Calculated properties

PBE predicts that Nb substituting for Ta in a sheet of TaS2 (under +4% of biaxial strain in its plane, 1 in 12) has a substitution energy of -0.11 eV.
PBE predicts that a Bi-for-Ru substitution in ZrRuO<sub>4</sub> (space group Cmmm, orthorhombic) (substituted fraction x = 1/4) has a substitution energy of -0.18 eV.
PBE gives a Hf-for-Ta substitution in ordered Ta<sub>0.5</sub>Nb<sub>0.5</sub>N (space group Cmc2<sub>1</sub>, orthorhombic) (substituted fraction x = 1/8) (remark: doubtful: it includes the strain energy of another functional's geometry) a substitution energy of -0.39 eV.
LDA predicts that a Sb-for-Ge substitution (next to 4 Ge) in ordered Sn<sub>0.25</sub>Ge<sub>0.75</sub> (space group P3m1, trigonal) (substituted fraction x = 1/27) (remark: doubtful: it includes the strain energy of another functional's geometry) has a substitution energy of 0.50 eV.
revPBE+D3(BJ) gives S substituting for N (site 2 of 8) in Ge5SiN8 (space group Pm) (1 in 16) (remark: doubtful: it includes the strain energy of another functional's geometry) a substitution energy of 2.67 eV.
r2SCAN gives a Sn-for-Ga substitution (site 1 of 3) in ordered Ga<sub>1.5</sub>Al<sub>0.5</sub>O<sub>3</sub> (space group R3, rhombohedral) (substituted fraction x = 1/12) a substitution energy of 3.49 eV.
PBE predicts that an O-for-B substitution in orthorhombic chromium monoboride (substituted fraction x = 1/12) (remark: doubtful: it includes the strain energy of another functional's geometry) has a substitution energy of 0.91 eV.
r2SCAN gives a W-for-Ti substitution in TiNbAlC (space group P-3m1, trigonal) (substituted fraction x = 1/8) (remark: doubtful) a substitution energy of 0.87 eV.
PBEsol gives Pb substituting for In (site 1 of 2) in InSc2N3 (space group Amm2) (1 in 4) a substitution energy of 2.27 eV.
PET-MAD-S 1.6 (machine-learned potential) predicts that a Sb-for-Ge substitution (site 1 of 2) in Si<sub>8</sub>C<sub>5</sub>Ge<sub>3</sub> (space group P-4, tetragonal) (substituted fraction x = 1/6) has a substitution energy of 1.44 eV.
PBE predicts that a P-for-Se substitution in a sheet of TaSe<sub>2</sub> (tantalum(IV) selenide) (substituted fraction x = 1/24) has a substitution energy of 1.34 eV.
PBEsol gives a N-for-C substitution (site 1 of 2) in Si<sub>3</sub>CGe<sub>2</sub> (space group Cm, monoclinic) (substituted fraction x = 1/6) a substitution energy of -1.37 eV.
BLYP gives a P-for-Se substitution (site 2 of 2) in Cd<sub>2</sub>Zn<sub>2</sub>Se<sub>3</sub>Te (space group Pmm2, orthorhombic) (substituted fraction x = 1/12) (remark: doubtful: it includes the strain energy of another functional's geometry) a substitution energy of 1.73 eV.
PET-MAD-S 1.6 (machine-learned potential) predicts that a P-for-Si substitution (site 4 of 4) in ordered Si<sub>0.5</sub>Sn<sub>0.5</sub> (space group P1, triclinic) (substituted fraction x = 1/16) has a substitution energy of 0.00 eV.
PET-OMAD-S (machine-learned potential) gives As substituting for P in zinc-blende InP (space group F-43m) (1 in 16) a substitution energy of 0.03 eV.
PBE gives a N-for-O substitution (site 1 of 3) in ScLuAl<sub>2</sub>O<sub>6</sub> (space group P-3m1, trigonal) (substituted fraction x = 1/18) a substitution energy of 5.78 eV.
WC predicts that an Au-for-Mg substitution in MgZn<sub>2</sub>O<sub>3</sub> (space group P3m1, trigonal) (+0.75% biaxial strain in the (0001) plane (cubic {111}), 1 in 4 substituted) (remark: doubtful: it includes the strain energy of another functional's geometry) has a substitution energy of 7.12 eV.
RPBE predicts that a Sb-for-Ge substitution (next to 1 Ge, 1 Si and 2 Sn) in Si<sub>6</sub>Ge<sub>3</sub>CSn<sub>2</sub> (space group P1, triclinic) (substituted fraction x = 1/12) (remark: doubtful: it includes the strain energy of another functional's geometry) has a substitution energy of 0.61 eV.
r2SCAN gives a P-for-Ge substitution (site 1 of 3) in ordered Ge<sub>0.75</sub>Si<sub>0.25</sub> (space group P-6m2, hexagonal) (substituted fraction x = 1/24) a substitution energy of 0.41 eV.
PBEsol predicts that As substituting for N in Ti₄BNS₂ (space group P3̄m1) (1 out of 4) has a substitution energy of 3.45 eV.
PBE+D3(BJ) predicts that a P-for-S substitution (site 2 of 4) in W<sub>3</sub>MoS<sub>4</sub>Te<sub>4</sub> (space group Pm, monoclinic) (substituted fraction x = 1/8) has a substitution energy of 1.11 eV.
SevenNet-0 (machine-learned potential) gives a Ge-for-Ru substitution in LaSc<sub>2</sub>RuO<sub>6</sub> (space group R3, rhombohedral) (substituted fraction x = 1/4) a substitution energy of -1.89 eV.
PET-MAD-S 1.6 (machine-learned potential) predicts that a Ca-for-Na substitution (site 4 of 6) in Na<sub>3</sub>WN<sub>3</sub> (space group Cc, monoclinic) (substituted fraction x = 1/12) has a substitution energy of -1.72 eV.
MACE-MPA-0 (machine-learned potential) gives a Se-for-N substitution (site 1 of 4) in ordered Ga<sub>0.75</sub>Al<sub>0.25</sub>N (space group P3m1, trigonal) (substituted fraction x = 1/16) a substitution energy of 2.68 eV.